{"compound": "Zr2RhB6", "space_group": "Pbam, no. 55", "method": "DFT (r2SCAN)", "plasma frequency [eV]": 2.37, "RMS Fermi velocity [×10⁵ m/s]": 3.37, "product of resistivity and mean free path [×10⁻¹⁶ Ω m²]": 32.5, "smallest principal plasma frequency [eV]": 2.07, "plasma frequency along the direction where it is highest [eV]": 2.60, "resistivity × MFP along the best axis [×10⁻¹⁶ Ω m²]": 27.0}